DFT results

[SevenNet-0 (machine-learned potential)] ordered TiSn0.5Si0.5O4 (Pmmm, orthorhombic): bulk modulus K = 216 GPa
[GGA-PBEsol] Ca3Cl3P perovskite: electron effective mass m* = 0.42 m₀